First-principles data

crystal & space group & case & method & result \\
\hline
zinc mercury selenide Zn2HgSe3 & #1 & - & rev-vdW-DF2 & ρ_calc 6.924 g/cm^3; mean NN distance 2.489 angstrom; unit-cell edge length a 4.058 angstrom; b 7.210 angstrom; cell length c 10.12 angstrom; average distance between Hg and its 2 nearest neighbours 2.601 angstrom \\
magnesium zinc tungsten oxide Mg2ZnWO6 & #146 & Au-on-Mg substitution (site 2 of 2), 1/8 substitution & r²SCAN+rVV10 & total magnetization of the cell 1 μ_B; largest atomic spin magnetic moment 0.506 μ_B \\
Sc3Ni3Li2ZnAl3 & Imm2 & - & PBEsol & cell volume per atom 14.3 Å³ per atom \\
manganese nickel germanide Mn2NiGe & #123 & neutral Mn-on-Ni antisite, supercell size: 32 atoms & r²SCAN+rVV10 & DOS within ~0.4 eV of E_F 0.689 states/eV per atom; spin polarisation of the electronic states near the Fermi level -21.67 %; total magnetization of the cell 62.62 μ_B; largest atomic spin magnetic moment 3.661 μ_B \\
Mn2Fe2Co3 intermetallic & #44 & (100) slab, 3.6-Å-thick slab & r2SCAN & theoretical band gap 0.00 eV \\
CrCo5 intermetallic & #8 & (010) slab, 3.7-Å-thick slab & MACE-MPA-0 (machine-learned potential) & specific surface energy 2.60 J/m² \\
ZnAl4As4Se & #160 & (11-20) slab, 6.0-Å-thick slab & sX-LDA & theoretical minimum direct band gap 0.770 eV \\
Ta3W2Mo intermetallic & #65 & Ag-on-Mo substitution, doped with 25% silver & PBEsol & DOS within ~0.4 eV of E_F 0.659 states/eV per atom \\